Simulation summary

| Crystal | Space group | System | Theory | Remark | Result |
|---|---|---|---|---|---|
| MgO2Zn | Pmc21, orthorhombic | chlorine interstitial defect (Cl(i)), an ordered alloy | r2SCAN with HSE06 band edges | a lower state may be missing; a charge may not be stable; the guest may have taken a host atom's site | zero phonon line (hole capture at charge -1) 2.34 eV; relaxation energy (hole capture at charge -1) 0.67 eV; classical barrier to nonradiative capture (hole capture at charge -1) 1.05 eV |
| Al3GaP4 | P-43m, cubic | tantalum interstitial defect (Ta(i)), an ordered alloy | DD-RSH-CAM | a lower state may be missing; this method missed its lab check on levels | zero phonon line (electron capture at charge +2) 1.25 eV; relaxation energy (electron capture at charge +2) 0.17 eV; mean phonon energy (electron capture at charge +2) 35 meV; lower bound on the Huang Rhys factor (electron capture at charge +2) 4.9; classical barrier to nonradiative capture (electron capture at charge +2) 1.69 eV; emission peak if radiative (electron capture at charge +2) 1.08 eV |
| orthorhombic tritantalum pentanitride | - | erbium substitutional on tantalum (ErTa), on the 4c site with 6 N neighbours at a mean 2.08 Å | r2SCAN with HSE06 band edges | a charge may not be stable | zero phonon line (electron capture at charge +2) 1.43 eV; relaxation energy (electron capture at charge +2) 0.63 eV; mean phonon energy (electron capture at charge +2) 90 meV; classical barrier to nonradiative capture (electron capture at charge +2) 0.25 eV; emission width at 300 K (electron capture at charge +2) 0.58 eV |
| rhombohedral LaAlO3 | R-3c | N on O's site | HSE06 hybrid DFT | not checked against measurements | zero phonon line (electron capture at charge 0) 3.53 eV; relaxation energy (electron capture at charge 0) 1.05 eV; mean phonon energy (electron capture at charge 0) 63 meV; lower bound on the Huang Rhys factor (electron capture at charge 0) 16.7; classical barrier to nonradiative capture (electron capture at charge 0) 1.47 eV; emission peak if radiative (electron capture at charge 0) 2.48 eV |
| Al8As7Sb | F-43m, cubic | chlorine substitutional on antimony (ClSb), an ordered alloy | DD-RSH-CAM | a charge may not be stable | zero phonon line (hole capture at charge +1) 1.34 eV |
| BN (boron nitride) | F-43m, cubic | gadolinium substitutional on boron (GdB) | r2SCAN with HSE06 band edges + a polaron self-interaction correction | not converged with the cell's size | zero phonon line (electron capture at charge +1) 5.09 eV; relaxation energy (electron capture at charge +1) 0.61 eV; mean phonon energy (electron capture at charge +1) 119 meV; classical barrier to nonradiative capture (electron capture at charge +1) 8.21 eV; emission width at 300 K (electron capture at charge +1) 0.64 eV |